Simulation summary

Q: What does r2SCAN meta-GGA give for β-BaZr(PO$_{4}$)$_{2}$?
A: The Pugh's ratio B/G is 1.67, the speed of sound (longitudinal) is 5.78 km s⁻¹, the transverse speed of sound is 3.33 km s⁻¹, the average elastic wave velocity v$_{m}$ is 3.70 km s⁻¹, the T$_{D}$ is 445 K and the κ$_{L}$,min is 1.1 W/(m K).